With DD-PBE0 on HSE06 geometries, we obtain for a Si-on-C antisite (Si<sub>C</sub>) in zincblende carborundum (3C polytype, charge +1, spin 1/2, about Cs symmetry, nucleus: C with 4 Si at 1.88 to 1.90 Å, 3.1 Å from the atom with the most spin, mean of 2 alike) a ¹³C isotropic hyperfine parameter a<sub>iso</sub> of 6.12 MHz, a ¹³C anisotropic hyperfine parameter b (A∥ = a + 2b) of 5.17 MHz and an integrated spin magnetization in the atom's Voronoi volume of 0.047 electrons.